When orthorhombic LiAlSi₂C₃ [Cmc2₁, #36] is calculated with DFT-r2SCAN, the density is 3.00 g/cm³, the energy above competing phases is 123 meV/atom and the cohesive energy is 5.48 eV/atom.

We ran DFT-r2SCAN on triclinic Gd₅Sc₃O₁₂ [P1, #1] and found that its density is 6.51 g/cm³, its energy above competing phases is 21 meV/atom and its cohesive energy is 7.08 eV/atom.

When hexagonal KVMo₂Se₆ [P-62m, #189] is calculated with DFT-r2SCAN, the density is 4.96 g/cm³, the energy above competing phases is 11 meV/atom and the cohesive energy is 4.11 eV/atom.

When monoclinic Pd₅Ga₄O₁₆ [C2/m, #12] is calculated with DFT-r2SCAN, the density is 5.30 g/cm³, the energy above competing phases is 19 meV/atom and the cohesive energy is 4.18 eV/atom.